DFT (r2SCAN) predicts that CuAl2-type iron distannide has an imaginary part of the interband dielectric function at 0.5 eV of 42, an imaginary part of the interband dielectric function at 0.75 eV of 54, an imaginary part of the interband dielectric function at 1 eV of 43, an imaginary part of the interband dielectric function at 1.25 eV of 42, an imaginary part of the interband dielectric function at 1.5 eV of 39 and an imaginary part of the interband dielectric function at 2 eV of 45.
r2SCAN+rVV10 predicts that MgCdTe₂ (Pmc2₁, orthorhombic) has an occupation n_4d per Cd atom of 10, a centroid of the occupied Cd 4d PDOS (E_VBM = 0) of -8.00 eV, an occupation n_5s per Te atom of 1.9, a centroid of the occupied Te 5s PDOS (E_VBM = 0) of -10.42 eV, an occupation n_5p per Te atom of 5.2 and a centroid of the occupied Te 5p PDOS (E_VBM = 0) of -1.69 eV.
r2SCAN+rVV10 predicts that Ba2Sr3As4 (P21/c) has an electron effective mass along b of 0.58 m_0, an effective mass of electrons at an angle of 12° to the crystallographic c axis of 0.96 m_0 and a m_e* at 12° from the (100) plane normal of 3.7 m_0.
DFT (r2SCAN) predicts that La₃Al₄Sn₂ (P-62m, hexagonal) has a bulk modulus B_0 of 63 GPa.
DFT (r2SCAN) predicts that Ta4CoNi (P4/mcc) has an average volume per atom of 15.4 Å^3/atom.
r2SCAN shifted to the HSE06 gap predicts that barium zincate (Pnma, orthorhombic) has a lowest photon energy with direct absorption coefficient α_dir ≥ 1 μm⁻¹ of 4.04 eV, a calculated absorption onset energy minus bandgap of 0.10 eV, a lowest photon energy with direct absorption coefficient α_dir ≥ 10 μm⁻¹ of 4.98 eV, a coefficient of direct absorption for 589 nm light of 0.00 per μm and an ideal solar conversion efficiency of a 0.5 micron thick PV cell without phonon-assisted absorption of 0.0 %.
r2SCAN+rVV10 predicts that C₁₁H₁₈CdO₁₀ (P-1, triclinic) has a C24 of -5.1 GPa, a C25 of -4.7 GPa, a C26 of 4.2 GPa, a C34 of -1.9 GPa, a C35 of -19.2 GPa and a C36 of 0.0 GPa.
r2SCAN+rVV10 predicts that Np-237 Moessbauer spectrometry of Rb₃MnNp₂Te₆ (C2/m, monoclinic) has a δ(Np) relative to NpAl₂ of 15 mm/s.
r2SCAN+rVV10 predicts that C17H13ClO2 (P21) has an occupation n_3p per Cl atom of 5.1 and a centroid of the occupied Cl 3p PDOS (E_VBM = 0) of -3.14 eV.
DFT (r2SCAN) gives CaFe2SiP (I4mm) a bulk modulus B_0 of 110 GPa.
r2SCAN shifted to the HSE06 gap predicts that Gd(SeO₄)Cl (C2/m, monoclinic) has a refractive index n_b at 589 nm of 1.76, an index of refraction along c at a wavelength of 589 nm of 1.85 and an index of refraction for 589 nm light polarized perpendicular to the bc-plane of 1.88.
r2SCAN+U gives titanium trifluoride (Cmmm, orthorhombic) a band-gap shift per unit pressure of -17.1 meV/GPa, a calculated slope of E_g versus the natural logarithm of volume of 1.81 eV, a calculated derivative of the smallest direct gap with respect to ln V of 1.75 eV, a normalized volume derivative of the magnetic moment, (V/M)(dM/dV) of 0.17 and a hydrostatic bulk modulus of 106 GPa.
r2SCAN+rVV10 gives C₇H₁₀S₂ (Fdd2, orthorhombic) an energy offset between the first and second valence bands of 0.00 eV.
DFT (r2SCAN) gives Mg9InGa2 (P4/mmm) an average Bader volume per Mg atom of 10.3 Å^3, an average Bader volume per In atom of 52.8 Å^3 and an average Bader volume per Ga atom of 51.6 Å^3.
DFT (r2SCAN) gives Ti₅InGa₃ (P6₃/mcm, hexagonal) an E_form of -0.38 eV per atom.
DFT (r2SCAN) predicts that Ti₃Fe₂Pd₂As₄ (Pm, monoclinic) has a plasma frequency of 1.13 eV, a root mean square (RMS) electron velocity on the Fermi surface of 1.92 ×10⁵ m/s, a ρλ of 78.6 ×10⁻¹⁶ Ω m², a lowest plasma frequency ω_p of 0.92 eV, a maximum plasma frequency of 1.26 eV and a ρ_0λ along the best axis of 66.5 ×10⁻¹⁶ Ω m².
DFT (r2SCAN) gives FeIr₄Zn₂Ge (P4/mmm, tetragonal) a magnetization of 0.48 T and a spin polarization at the Fermi level of 27 %.
hybrid DFT (HSE06) predicts that AgZnCo₂F₈ (Cmmm, orthorhombic) has a largest unsigned sphere-projected magnetic moment among cobalt sites of 2.64 μB, a largest unsigned sphere-projected magnetic moment among silver sites of 0.61 μB and a largest unsigned sphere-projected magnetic moment among fluorine sites of 0.14 μB.
DFT (r2SCAN) gives LaY₂Al₆ (P6/mmm, hexagonal) an average interband ε₂ between 800 and 2500 nm of 25.
r2SCAN shifted to the HSE06 gap predicts that Ge (Pbcm) has a refractive index for 589 nm light polarised parallel to the a-axis of 5.13, a refractive index n_b at 589 nm of 4.81 and an index of refraction along c at a wavelength of 589 nm of 5.14. Measurements on Ge (Fd-3m) find a refractive index of 3.99 (optical region). Measurements on Ge (diamond, Fd-3m) find a refractive index of 4 (300 K).
r2SCAN+rVV10 gives Tl2AsF5 (Cmcm) an average electron effective mass of 0.65 m_0.
DFT (r2SCAN) gives Zr3RuRh2Ga3 (P-62m) a ratio of absorption cross-section to particle volume for a small sphere suspended in water at wavelengths of 400 to 700 nm of 8.6 μm²/μm³ and a ratio of absorption cross-section to particle volume for a small sphere suspended in water at wavelengths of 700 to 1350 nm of 6.3 μm²/μm³.
r2SCAN+rVV10 predicts that K5CuAs2 (P63/mmc) has a band-gap shift per unit pressure of 111 meV/GPa, a calculated slope of E_g versus the natural logarithm of volume of -2.17 eV, a calculated derivative of the smallest direct gap with respect to ln V of -2.63 eV and a hydrostatic bulk modulus of 19.6 GPa.
r2SCAN+rVV10 predicts that NbNi₂S₃ (P2₁/m, monoclinic) (remark: metallic, and in good metals electrons carry most of the heat) has a Pugh's ratio B/G of 1.85, a longitudinal sound velocity v_L of 4.13 km/s, a speed of sound (transverse waves) of 2.31 km/s, a mean acoustic wave velocity of 2.58 km/s, a Debye temperature (Θ_D) of 298 K and a minimum phonon thermal conductivity of 0.74 W m-1 K-1.
r2SCAN shifted to the HSE06 gap predicts that LaTaO₃(TeO₃) (P-1, triclinic) has a lowest photon energy with direct absorption coefficient α_dir ≥ 1 μm⁻¹ of 4.97 eV, a calculated absorption onset energy minus bandgap of 0.06 eV, a lowest photon energy with direct absorption coefficient α_dir ≥ 10 μm⁻¹ of 5.37 eV, a coefficient of direct absorption for 589 nm light of 0.00 per μm and an ideal solar conversion efficiency of a 0.5 micron thick PV cell without phonon-assisted absorption of 0.0 %.
r2SCAN+rVV10 gives C₁₆H₁₃N₃O₂ (P-1, triclinic) an occupation n_2p per N atom of 2.9 and a centroid of the occupied N 2p PDOS (E_VBM = 0) of -4.65 eV.
r2SCAN+U gives RbCrP₂O₇ (P2₁/c, monoclinic) an occupation n_4p per Rb atom of 6.0, a centroid of the occupied Rb 4p PDOS (E_VBM = 0) of -8.79 eV, an occupation n_3d per Cr atom of 4.0, a centroid of the occupied Cr 3d PDOS (E_VBM = 0) of -2.14 eV, an occupation n_3p per P atom of 1.1 and a centroid of the occupied P 3p PDOS (E_VBM = 0) of -5.82 eV.
DFT (r2SCAN) predicts that Ta5Ru4Rh (P4/mmm) has a calculated band-gap energy of 0.00 eV.
r2SCAN+rVV10 predicts that C₁₅H₁₂N₂O₃ (P2₁, monoclinic) has a C44 of 5.8 GPa, a C55 of 5.5 GPa, a C66 of 6.6 GPa, a C15 of 1.4 GPa, a C25 of -0.2 GPa and a C35 of -0.9 GPa.
hybrid DFT (HSE06) gives TaFeOsAl (F-43m, cubic) a calculated minimum direct band gap of 1.49 eV, a calculated E_gap with SO coupling of 1.14 eV and a calculated min. direct gap (incl. SOC) of 1.45 eV.
DFT (r2SCAN) predicts that YMoN₃ (P2₁/m, monoclinic) has a Pugh's ratio B/G of 2.63, a longitudinal sound velocity v_L of 6.40 km/s, a speed of sound (transverse waves) of 3.22 km/s, a mean acoustic wave velocity of 3.61 km/s, a Debye temperature (Θ_D) of 432 K and a minimum phonon thermal conductivity of 1.2 W m-1 K-1.
DFT (r2SCAN) gives HfTaFeCo (F-43m, cubic) a C11 of 306 GPa, a C12 of 119 GPa and a C44 of 69.5 GPa.